Calculated properties

Pca21-phase Hf<sub>0.5</sub>Zr<sub>0.5</sub>O<sub>2</sub> doped with 3.12% Y and 3.12% Ga (cation-site basis) and containing 1.56% compensating O vacancies (O-site basis) (stress-free, one Hf<sub>15</sub>Zr<sub>15</sub>YGaO<sub>63</sub> SQS, monodomain, 1 = long axis, 3 = polarization direction with fluorite as the nonpolar reference) was studied in DFT-PBEsol (remark: not checked against measurements), where its piezoelectric tensor element e33 equals -1.19 C/m2, its piezoelectric tensor element e31 equals -1.22 C/m2, its piezoelectric tensor element e32 equals -1.37 C/m2, its piezoelectric tensor element e15 equals -0.16 C/m2 and its piezoelectric tensor element e24 equals 0.76 C/m2.

Within ωB97M-V/C-PCM//B3LYP-D4, the aqueous reaction H2O + Sn(OH)3(OSnF(OH)2) → SnF(OH)3 + Sn(OH)4 (undissociated molecules at 1 mol/L in pure water, no explicit solvent) (remark: checked against only a few measurements) is found to have a Δ<sub>r</sub>G(25 °C) of -5.7 kJ mol⁻¹.

Within DFT-r2SCAN, an H atom (neighbours Zn at 1.54 Å (which has 3 O), Zn at 1.94 Å (4 O); nearest O at 2.48 and 2.51 Å) at interstitial H (charge -1; as H on metal; nearest metals Zn at 1.5 Å, Zn at 1.9 Å, Zn at 2.3 Å, In at 2.7 Å and Zn at 3.3 Å) in In-Ga-Zn oxide (amorphous, 2:1:2 metal atomic ratio) (remark: such values missed their lab check, which had only other elements; a learned potential made the glass; usually not the lowest form at this charge; includes a lasting rearrangement of the glass) is found to have a ²H quadrupolar coupling constant (C_Q) of 0.070 MHz and an EFG tensor asymmetry of 0.21.

Hf(NH)F adsorbed on Hf/N-terminated HfN(100) was studied in rev-vdW-DF2, where its N-H bond length of the adsorbed species equals 1.02 Å.

A Si atom (in Cl2Si; bonded to 2 Cl, and to N of the surface) of the adsorbed product of the step N-SiCl3* + H → N-SiCl2* + HCl (earlier: SiCl4 binds at N-H and loses Cl as HCl) on (0001) face of beta-Si<sub>3</sub>N<sub>4</sub> bearing 6.0 NH<sub>2</sub> and 6.0 NH species per square nanometre (adsorption density 0.67 nm⁻²) was studied in r²SCAN+rVV10 (remark: the product may have lower forms), where its d<sub>min</sub>(Si–Cl) equals 2.07 Å, its length of the longest silicon–chlorine bond equals 2.09 Å, its Si–N(surf) bond length equals 1.68 Å and its perpendicular height above the outermost heavy atom of the adsorbate-free substrate equals 1.4 Å.

Zn on Si's site next to interstitial Cu in diamond cubic Si in Fd-3m (charge 0, spin 1/2, about Cs symmetry, nucleus: Si with 3 Si at 2.34 to 2.36 Å, 1 Cu at 2.53 Å and 1 Zn at 2.55 Å, with the most spin, mean of 2 alike) was studied in DFT-HSE06 (remark: the isotropic part lacks core polarization), where its smallest-magnitude principal value of the ²⁹Si hyperfine tensor equals -47.0 MHz, its intermediate-magnitude principal value of the ²⁹Si hyperfine tensor equals -48.1 MHz and its ²⁹Si principal hyperfine coupling constant of largest magnitude equals -116 MHz.

Within DFT-r2SCAN, the Ni-doped (11-21)[1-100] symmetric tilt GB in hcp Ru (1 solute atom per 0.84 nm²) (remark: this method missed its lab check) is found to have a segregation energy at the preferred site with respect to the substitutional position in bulk Ru (negative = exothermic) of -0.41 eV.

aqueous [B(HPO4)(OH)2]⁻ (trigonal planar, singlet, ligand bound by 1 phosphoryl O, protonated at phosphoryl O; ligand, in any protonation state: phosphate) was studied in B3LYP-D4/C-PCM with no outer waters, where its O–H bond length for the most positively charged H equals 0.972 Å, its zero-point vibrational energy (ZPVE) equals 161.0 kJ mol⁻¹ and its coordination number of boron equals 3.